Simulation summary

TiPN3 (space group Amm2, orthorhombic), temperature: 600 K; r²SCAN; median vg (heat carriers, lowest-κ direction): 3.9 km/s; median lifetime of the phonons responsible for heat conduction along the hardest heat-flow direction: 1.5 ps
Ba3LaIrO6 (space group R-3c, rhombohedral); r²SCAN+SOC (remark: The holes are so heavy that they may hop rather than move in bands, which the calculation assumes); intrinsic Saa(900 K): -824 μV K⁻¹; Sc (undoped, 900 K): -999 μV K⁻¹
MoCoB (space group Pnma, orthorhombic); HSE06+SOC; Sc (undoped, 300 K): 10 μV K⁻¹; Sc (undoped, 600 K): 24 μV K⁻¹; Sc (undoped, 900 K): 33 μV K⁻¹
Au2O(SeO3)2 (space group Pba2, orthorhombic), free carriers (electrons); r²SCAN+SOC; thermopower S with 1e+18 carriers/cm³ at 900 K: -677 μV K⁻¹; thermopower S with 1e+19 carriers/cm³ at 900 K: -480 μV K⁻¹; thermopower S with 1e+20 carriers/cm³ at 900 K: -286 μV K⁻¹; thermopower S with 1e+21 carriers/cm³ at 900 K: -120 μV K⁻¹
Ba2CaSnTe4 (space group P2/m, monoclinic); r²SCAN and r²SCAN+rVV10; total (electronic + ionic) dielectric constant: 23.1
Bi2S3 (space group R-3c, rhombohedral); r²SCAN and r²SCAN+rVV10; electronic dielectric constant: 11.9; lattice contribution to the static dielectric constant: 66.9; real part of the refractive index: 3.45; birefringence Δn: 0.042; normal-incidence reflectivity from ε∞: 0.303; clamped-ion polarisability: 25.6 Å³ per formula unit; vs experiment: Bi2S3 (orthorhombic, Pnma): electronic permittivity = 10.9
PtS2 (space group R-3m, rhombohedral), free carriers (electrons); HSE06+SOC; thermopower S with 1e+18 carriers/cm³ at 900 K: -753 μV K⁻¹; thermopower S with 1e+19 carriers/cm³ at 900 K: -555 μV K⁻¹; thermopower S with 1e+20 carriers/cm³ at 900 K: -358 μV K⁻¹; thermopower S with 1e+21 carriers/cm³ at 900 K: -174 μV K⁻¹
CsCrP2O7 (space group P21/c), at 600 K; r²SCAN+U; lattice thermal conductivity along the a axis within a single 100 nm grain: 1.1 W/mK; single-grain lattice thermal conductivity κl (b axis, 100 nm grain): 0.99 W/mK; c-axis κph within one 100 nm crystallite: 1.3 W/mK
BaMnIrO6 (space group P312), at 300 K; r²SCAN+U; frequency at which the normalised accumulated lattice thermal conductivity for 100 nm crystallites reaches 50%: 68 1/cm; frequency at which the normalised accumulated lattice thermal conductivity for 100 nm crystallites reaches 90%: 225 1/cm
K2AgF4 (space group P21/c), at 300 K; r²SCAN; lattice thermal conductivity along the a axis within a single 100 nm grain: 1.2 W/mK; single-grain lattice thermal conductivity κl (b axis, 100 nm grain): 1.1 W/mK; c-axis κph within one 100 nm crystallite: 1.1 W/mK
Sr3P2 (space group I-42d, tetragonal), temperature: 600 K; r²SCAN+rVV10; lattice thermal conductivity along the a axis within a single 100 nm grain: 0.71 W/mK; single-grain lattice thermal conductivity κl (b axis, 100 nm grain): 0.71 W/mK; c-axis κph within one 100 nm crystallite: 0.73 W/mK
MgFeGeO4 (space group Imma, orthorhombic), temperature: 300 K; r²SCAN+U; frequency at which the normalised accumulated lattice thermal conductivity for 100 nm crystallites reaches 50%: 122 1/cm; frequency at which the normalised accumulated lattice thermal conductivity for 100 nm crystallites reaches 90%: 281 1/cm